Computed values

Task: estimate the SevenNet-0 (machine-learned potential) result for PdNi₃V₈ (space group C2/m, #12).
Answer: G_Hill 30.96 GPa, Hill-averaged Young's modulus 88.23 GPa, maximum zone-centre vibrational frequency of the computational cell 235.0 cm⁻¹, VRH Poisson's ratio 0.425, polycrystalline longitudinal sound velocity 5.705 km s⁻¹ and polycrystalline transverse sound velocity 2.062 km s⁻¹

Q: What does PET-OMat-S (machine-learned potential) give for RuZrSi₂ (space group R-3m, #166)?
A: The formation energy from the elements is -0.68 eV atom⁻¹.